Compound  System  Functional  Residual N vacancy count  Residual O vacancy count  Residual Si vacancy count  Number of displaced atoms remaining (interstitial, off-site or antisite)  Number of replacement atoms (excluding antisites)  Final displacement of the primary knock-on atom [Å]
Si2N2O  Si primary knock-on atom (PKA), sinoite, axes c < b < a, struck atom with 3 N and 1 O bonds, 200-atom supercell at 0 K, kick tilted about 3° from [001], 12° from aiming at a bonded neighbour, straight-line impact parameter 0.2 Å relative to the Si atom 4.8 Å ahead, single MD run after a 22.6 eV kick  r2SCAN molecular dynamics  1  0.00  0.00  1  1  0.2